[r2SCAN meta-GGA] Nb2Tc (I4/mmm), (110) surface: surface energy σ = 2.76 J/m^2
[r2SCAN meta-GGA] Mn₂As (#129): μ₀M (noncollinearity allowed) = 0.00 T, stabilisation of the most favourable collinear or non-collinear magnetic structure with respect to FM = 136 meV per magnetic atom
[r2SCAN meta-GGA] VGa3Sn (R-3m): bulk elastic modulus = 86 GPa
[r2SCAN meta-GGA] HfLa₂O₄ (#160) (remark: the magnetic order is undecided): largest site-resolved magnetic moment = 0.22 Bohr magnetons, μ_0M = 0.06 T
[r2SCAN+rVV10] TaCuO₃ (#167): mean atomic volume = 10.9 Å³ per atom
[r2SCAN+U] VCuLiF₇ (#15) (remark: the magnetic order is undecided): total magnetic moment per atom = 0.10 μB/atom
[r2SCAN meta-GGA] Zn2SeS (Pna21), (010) surface: surface energy σ = 0.43 J/m^2
[vdW-DF-cx] GaSe (Pbca): total magnetic moment per atom = 0.00 μB/atom